{"formula": "Sr3Ga3NbSi2O14", "sg": "P321", "experiment": "density = 4.65 g/cm³ (langasite type, single crystal, 298 K)", "xc": "r2SCAN meta-GGA", "density ρ [g/cc]": 4.63, "energy relative to competing phases [meV atom⁻¹]": -15, "cohesive energy [eV atom⁻¹]": 5.91}
{"formula": "Rb2NaTaSe4", "sg": "Fddd", "xc": "r2SCAN+rVV10", "formation energy from the elements [eV atom⁻¹]": -1.2}
{"formula": "güggenite (Cu2MgO3)", "xc": "derived from VASP (r2SCAN) and from the RPA on formation and cohesion (on r2SCAN's orbitals)", "absolute difference between the RPA and DFT formation energies [eV atom⁻¹]": 0.04}
{"formula": "C3H9O3NS", "sg": "P212121", "xc": "r2SCAN+D4", "formation energy from the elements [eV atom⁻¹]": -0.5}
{"formula": "zircon-type gadolinium vanadate", "experiment": "density = 5.47 g/cm³ (single crystal)", "xc": "r2SCAN meta-GGA", "density ρ [g/cc]": 5.48, "energy relative to competing phases [meV atom⁻¹]": -211, "cohesive energy [eV atom⁻¹]": 6.59}
{"formula": "ordered Mg0.5Zn0.5TiO3", "sg": "R3", "xc": "r2SCAN meta-GGA", "shear modulus [GPa]": 81, "Young's modulus [GPa]": 211}
{"formula": "Gd2MoO6", "sg": "C2/c", "xc": "r2SCAN+U", "remark": "the magnetic order is undecided", "magnetization M [μ_B/atom]": 0.0}
{"formula": "La2InGe2 (110) surface", "sg": "P4/mbm", "xc": "r2SCAN meta-GGA", "γ_surf [J m⁻²]": 0.9}
{"formula": "BaCa2Ti2O7", "sg": "I4/mmm", "xc": "r2SCAN meta-GGA", "bulk elastic modulus [GPa]": 160}
{"formula": "HfMoN", "sg": "P4/nmm", "case": "(001) surface", "xc": "r2SCAN meta-GGA", "γ_surf [J m⁻²]": 1.6}
{"formula": "CeHfNi2", "sg": "Amm2", "xc": "r2SCAN meta-GGA", "density ρ [g/cc]": 10.17, "energy relative to competing phases [meV atom⁻¹]": 116, "cohesive energy [eV atom⁻¹]": 5.24, "electronic density of states at the Fermi level N(EF) [per eV per atom]": 0.80}
{"formula": "Mg4Rh3Au (116) surface", "sg": "I4/mmm", "xc": "r2SCAN meta-GGA", "γ_surf [J m⁻²]": 1.6}
{"formula": "BaSrNI", "sg": "R-3m", "xc": "r2SCAN+rVV10", "density ρ [g/cc]": 5.27, "energy relative to competing phases [meV atom⁻¹]": 7, "cohesive energy [eV atom⁻¹]": 3.93}
{"formula": "NbFe6Ge6", "sg": "P6/mmm", "case": "(10-11) surface", "xc": "r2SCAN meta-GGA", "vacuum work function [eV]": 4.6}
{"formula": "ZnAlAsS", "sg": "R3m", "xc": "HSEsol", "V/N [Å³/atom]": 21}
{"formula": "MgHgS2", "sg": "Pmn21", "xc": "r2SCAN+rVV10", "formation energy from the elements [eV atom⁻¹]": -0.9}